DFT results

Calculations on magnesiochromite (MgCr2O4) with MS2 yield a lattice constant a of 8.328 Å. Measurements on MgCr2O4 (Fd-3m) find a = 8.333 Å (picrochromite, spinel, 299 K, X-ray diffraction).